Simulation summary

When Co replacing W at the (114)[11̄0] STGB in C11b WSi₂ (most stable site, one solute atom per 0.82 nm²) is calculated with r2SCAN, the d_min(Co-Si) at the Co solute is 2.29 Å, the d_min(Co-W) at the Co solute is 2.99 Å, the Bader charge on the Co solute atom is -0.48 e, the m_Hirshfeld of the Co solute is 0.00 μ_B and the V_Voronoi of the Co solute is 12.7 Å³.